Ag$_2$ScAl [Fm$\bar{3}$m, #225]
functional: LAK
remark: not checked against measurements
Fermi surface area summed over both spins: 20.1 Å⁻²
mean Fermi velocity: 6.63 ×10⁵ m/s
density of states at the Fermi level: 0.367 states/(eV atom)

Hf$_2$Ni$_2$Sn [P4/mbm, #127]
functional: HSE
remark: not checked against measurements; the lattice has imaginary phonons at 295 K in one or more functionals
Fermi surface area summed over both spins: 17.0 Å⁻²
mean Fermi velocity: 6.57 ×10⁵ m/s
density of states at the Fermi level: 0.280 states/(eV atom)

rock-salt ZrN [Fm-3m]
functional: GGA-PBEsol
remark: not checked against measurements
Fermi surface area summed over both spins: 46.4 Å⁻²
mean Fermi velocity: 10.7 ×10⁵ m/s
density of states at the Fermi level: 0.325 states/(eV atom)

LiRhAl2 [Fm-3m]
functional: r²SCAN
remark: not checked against measurements
Fermi surface area summed over both spins: 36.5 Å⁻²
mean Fermi velocity: 9.24 ×10⁵ m/s
density of states at the Fermi level: 0.348 states/(eV atom)